Calculated properties

| Crystal | Space group | System | lab value | Method | Remark | Result |
|---|---|---|---|---|---|---|
| YWN3 | Cmcm | (001) surface, 6.0 Å film | - | r2SCAN+rVV10+SOC | - | valence band maximum below the vacuum level 6.49 eV |
| CaPtPdGa2 | P4/nmm | (100) surface, 8.2 Å film | - | v2-sregTM | - | average DOS within approximately ±0.2 eV of the Fermi level 0.461 states/eV per atom |
| B4AsP3 | P-43m | - | - | MGGAC | - | threshold energy for strong absorption (10 per micrometer) 4.200 eV; spectral reflectance at 589 nm 24.40 %; refractive index at 589 nm 2.953; 589 nm extinction coefficient 0.007; refractive index at 193 nm 5.236; 193 nm extinction coefficient 2.464 |
| HfTiTa2Ge2(100) surface | I4mm | 3.8 Å film | - | DFT-r2SCAN | - | electron work function 3.93 eV |
| LiZrPtGa | F-43m | - | - | DFT-PBEsol | - | conduction-band effective mass 1.92 m_0 |
| TiMoCN | P3 | neutral vacant nitrogen site (VN), 36-atom cell | - | r2SCAN+SOC | - | average DOS within approximately ±0.4 eV of the Fermi level 0.387 states/eV per atom |
| BeZnTe2 | P3m1 | - | - | MS-B86bl | - | calculated largest energy gap near the Fermi level 1.887 eV; calculated highest occupied to lowest unoccupied eigenvalue gap 1.887 eV |
| CdHgZn2Te4 | P-4m2 | selenium at the tellurium position (SeTe) (next to 2 Hg and 2 Zn), 25% Se | - | DFT-HSE06 | - | lattice parameter a 4.414 angstrom; unit-cell edge length c 12.53 angstrom; mean distance between the dopant and its 4 nearest neighbours 2.620 angstrom; relative change in mean atomic volume -4.807 % |
| Zn2SiO4-V | Imma | S substituting for O (site 1 of 4), 1 in 16 | - | DFT (LDA) | doubtful: it includes the strain energy of another functional's geometry | substitutional energy 4.73 eV |
| BaAgSeF | P4/nmm | (100) surface, 4.3 Å film | - | HSE06+BSE | - | lowest direct exciton binding energy 1.390 eV; E_opt (first bright exciton) 0.698 eV |
| BaZrPd2Sb2 | P-3m1 | (11-20) surface, 4.6 Å film | - | DFT-r2SCAN | - | electron affinity χ 3.61 eV |
| CuHgO2(010) surface | C2/m | 6.0 Å film | - | DFT-r2SCAN | - | electron affinity χ 4.90 eV |
| CrPtPdNi | F222 | - | - | DFT-PBEsol | - | lattice parameter a 5.338 angstrom; b-axis lattice constant 5.343 angstrom; unit-cell edge length c 7.334 angstrom |
| AuIn3SnSb | Pmm2 | zinc at the tin position (ZnSn), 1 in 4 | - | MACE-MPA-0 (machine-learned potential) | doubtful: it relaxed to a cell whose proportions differ from the given one's by over 8% | substitutional energy -0.07 eV |
| RuAgAuO5 | Imm2 | - | - | TPSSh | - | calculated bandgap 1.32 eV |
| Sn3Ge12Si | P3m1 | - | - | vdW-DF3-opt1 | - | calculated highest occupied to lowest unoccupied eigenvalue gap 0.000 eV |
| Ti4GaGe7 | C2 | - | - | DFT-r2SCAN | - | lattice parameter a 5.179 angstrom; b-axis lattice constant 5.179 angstrom; unit-cell edge length c 14.49 angstrom |
| 1T-PtS2 | P-3m1 | Cd substituting for Pt, 1 in 9 | - | r2SCAN+rVV10 | - | lattice parameter a 3.598 angstrom; unit-cell edge length c 4.849 angstrom; mean distance between the dopant and its 6 nearest neighbours 2.606 angstrom; relative change in mean atomic volume -2.911 % |
| Y3AsS2(11-20) surface | P-3m1 | 7.9 Å film | - | DFT-HSE06 | doubtful: it includes the strain energy of another functional's geometry | surface energy σ 1.20 J m⁻² |
| hawleyite (cadmium sulfide) | - | - | a = 5.82 Å (zincblende, synthetic), density 4.82 g/cm³ (cubic) | DFT-PBEsol | - | lattice parameter a 5.834 angstrom; density 4.832 g/cm³; average nearest-neighbour interatomic distance 2.526 angstrom; mean bond length at the S site for 4-fold coordination 2.526 angstrom |
| LaAl3O6 | C2/c | strontium at the lanthanum position (SrLa), 1 in 4 | - | DFT-r2SCAN | - | substitutional energy 4.05 eV |
| NiP2 | Pnnm | - | - | BEEF-vdW | - | average DOS within approximately ±0.4 eV of the Fermi level 0.268 states/eV per atom |
| Nb3Pd2 | I4/mmm | neutral oxygen interstitial (O_i), 25-atom cell, Pd-rich | - | r2SCAN+D3(BJ)-ATM | - | formation enthalpy -3.35 eV |
| Ta7Mo | I4/mmm | - | - | SevenNet-0 (machine-learned potential) | - | c44 13.81 GPa; Poisson's ratio from the Hill-averaged bulk and shear moduli 0.458; polycrystalline longitudinal sound velocity 3.805 km/s; transverse sound velocity v_t of the polycrystalline aggregate 1.064 km/s; Debye temperature from elastic constants 138.1 K |
| CsNa2As | Pmmn | lithium at the sodium position (LiNa), 1 in 16 | - | DFT-r2SCAN | - | lattice parameter a 5.061 angstrom; b-axis lattice constant 7.145 angstrom; unit-cell edge length c 7.418 angstrom; mean distance between the dopant and its 6 nearest neighbours 2.892 angstrom; relative change in mean atomic volume -1.313 % |
| ZrTiTe4 | P2/m | Sb substituting for Zr, 1 in 4 | - | rVV10 | - | average DOS within approximately ±0.4 eV of the Fermi level 0.410 states/eV per atom |
| CaYPd6 | P-6m2 | neutral calcium-on-palladium antisite defect (CaPd) (site 2 of 2), 24-atom cell, from the pure elements | - | MACE-MPA-0 (machine-learned potential) | - | formation enthalpy 0.18 eV |
| Sc2InAlC | P4/mmm | tin at the indium position (SnIn), 1 in 6 | - | DFT-HSE06 | - | average DOS within approximately ±0.4 eV of the Fermi level 0.233 states/eV per atom |
| TiTa3NbC5 | Cm | neutral vacant carbon site (VC) (next to 1 Nb and 5 Ta), 30-atom cell | - | DFT-r2SCAN | - | average DOS within approximately ±0.4 eV of the Fermi level 0.295 states/eV per atom |
| silver lanthanum molybdate | I-4 | - | - | PET-OMat-S (machine-learned potential) | - | c44 18.06 GPa; Poisson's ratio from the Hill-averaged bulk and shear moduli 0.356 |
| TiRu3Al2 | P4/mmm | neutral vacant ruthenium site (VRu) (next to 8 Al), 24-atom cell | - | DFT-PBEsol | doubtful | average DOS within approximately ±0.4 eV of the Fermi level 0.598 states/eV per atom |
| Hf2ZnC(001) surface | Cmcm | 4.5 Å film | - | DFT-r2SCAN | - | surface energy σ 1.84 J m⁻² |